First-principles data

Sc2Zn2In (P4/mbm), (310) surface | r²SCAN | work function φ 4.04 eV
(100) In1 Ti1 surface (P4/mmm, #123) | r²SCAN | work function φ 3.58 eV
BaY2O2 (I4/mmm), (103) surface | r2SCAN+rVV10 | work function φ 2.77 eV
(110) Ga1 Ni4 Pt4 surface (I4/mmm, #139) | r²SCAN | work function φ 5.23 eV
(001) B1 N1 Zr2 surface (I4₁/amd, #141) | r²SCAN | work function φ 3.84 eV
(201) Fe5 Sn1 surface (C2/m, #12) | r²SCAN | work function φ 3.95 eV
Ba2V2O5 (P4/mmm), (102) surface | r²SCAN | work function φ 2.55 eV
(103) Pt1 Re2 Ti3 surface (P4/mmm, #123) | r²SCAN | work function φ 4.62 eV